[r2SCAN+rVV10] bare Ru(0001) surface, surface Ru atom (bonded to 9 Ru, and to O of the adsorbate; level with the adsorbate-free surface's top heavy atom) beside intact adsorbed iPrOH, surface concentration Γ = 0.99 nm⁻²: smallest bond length d(Ru–Ru) = 2.60 angstrom, Ru-Ru bond length (max) = 2.73 angstrom, Ru–O(ads) bond length = 2.24 angstrom